Simulation summary

[PBEsol] TaMo₂Pt₂Al₄ in C222, at 4 gigapascals: volume = 15 Å³ per atom
[r2SCAN] Ca₂NbN₃ in C2/c, ε_biax = -3% in the (010) plane: longest distance from Nb to its first shell of neighbours = 2.007 Å, strain normal to the (010) plane = 2.115 %